Simulation summary

Task: estimate the r²SCAN result for Pt4CuAl5 (space group P4/mmm, No. 123).
Answer: density of states N(E) averaged over approximately EF ± 0.2 eV 0.268 states/eV per atom